Compound; Space group; System; Theory; Remark; Mean electron effective mass [electron masses]
triclinic C16H8F6O6S2; P-1; at 0.5 GPa; LDA; doubtful; 3.03
tetragonal Ba2 Se3 Sr2 Te1; I4/mmm; at 6 GPa; r2SCAN; -; 0.36
rhombohedral Mg2 S1 Te4 Zn3; R3m; -; MS2; -; 0.21
hexagonal SrNiO3; P63/mmc; +2.4% biaxial strain in the (11-20) plane; HSE06; doubtful; 1.31